First-principles data

Calculations on an isolated sheet of ordered W0.5Mo0.5Se0.5S0.5Te with revPBE (remark: doubtful: it includes the strain energy of another functional's geometry) yield an alloy formation energy referenced to the corresponding WMoS2Te2 and WMoSe2Te2 sheets of -3.162 meV atom⁻¹.